Q: What does HISS give for an O vacancy near the interface of SiO2 on the polar faces of Al0.25Ga0.75N (3.6 Å into the amorphous SiO2 from interface 1, the metal face, (0001), of Al0.25Ga0.75N against SiO2, at a site bonded to 2 Si) (remark: one site in one model; shallow levels aren't counted)?
A: The stable defect charge at E$_{F}$ − E$_{V}$ = 0, with E$_{V}$ that of Al$_{0.25}$Ga$_{0.75}$N is 2 e and the equilibrium charge state with E$_{F}$ at the conduction band edge of Al$_{0.25}$Ga$_{0.75}$N is 0.00 e.

Task: estimate the TASK result for an N vacancy with added 2 H near the interface of Si3N4 on the polar faces of Al0.25Ga0.75N (1.2 Å into the amorphous Si3N4 from interface 1, the metal face, (0001), of Al0.25Ga0.75N against Si3N4) (remark: one site in one model; shallow levels aren't counted; the defect moves or rebonds away from this site).
Answer: stable defect charge at E$_{F}$ − E$_{V}$ = 0, with E$_{V}$ that of Al$_{0.25}$Ga$_{0.75}$N 3 e and equilibrium charge state with E$_{F}$ at the conduction band edge of Al$_{0.25}$Ga$_{0.75}$N -1 e